Formula; System; Functional; Remark; Distance covered in the barrier-crossing hop [Å]; Maximum net displacement of a glass atom in the jump over the barrier [Å]; ETS − E(shallower site) for that single hop at coarser settings [eV]; Energy barrier for that single jump from its lower-energy side at coarser settings [eV]
a-ZnSnO3; one H2 molecule, at one cell's bottleneck, centred 1.52 Å from the nearest atom of the undisturbed glass, closest contact H to O 1.85 Å; r2SCAN+rVV10; "a learned potential made the glass; bonds of the glass change; for the intact gas, which may also react with the glass; one of the path's saddles is unconfirmed, so the barrier may be too low; a lower path may be missing"; 1.1; 1.3; 0.04; 0.28
amorphous ZrO2; one triplet O2 molecule, at one cell's bottleneck, in a ring of 4 Zr and 4 O atoms, centred 1.69 Å from the nearest atom of the undisturbed glass, closest contact O to O 2.18 Å; r2SCAN+rVV10; "a learned potential made the glass; bonds of the glass change; the search can miss sites where the gas takes an electron or reacts; for the intact gas, which may also react with the glass; the gas is partly an ion, which semilocal DFT favours; some of the gas's spin passes to the glass; a lower path may be missing"; 5.2; 0.9; 1.86; 2.12
amorphous As2Se3; one CO molecule, at one cell's bottleneck, centred 2.24 Å from the nearest atom of the undisturbed glass, closest contact C to As 2.77 Å; r2SCAN+rVV10; "a learned potential made the glass; one of the path's saddles is unconfirmed, so the barrier may be too low; a lower path may be missing"; 3.4; 0.8; 0.05; 0.84
a-Zr2Al2O7; one triplet O2 molecule, at one cell's bottleneck, in a ring of 4 Al, 3 Zr and 7 O atoms, centred 1.49 Å from the nearest atom of the undisturbed glass, closest contact O to Al 2.04 Å; r2SCAN+rVV10; "a learned potential made the glass; bonds of the glass change; the search can miss sites where the gas takes an electron or reacts; for the intact gas, which may also react with the glass; the gas is partly an ion, which semilocal DFT favours; a lower path may be missing"; 2.0; 1.4; 1.23; 1.34